At the PBE level, A-type yttrium oxide (P-3m1) (under 5 GPa pressure) shows a volume strain ε_V of -3.387 %.

According to PBEsol, a sheet of GeBi2Te4 (remark: doubtful) has an E_vac − E_VBM of 4.6 eV.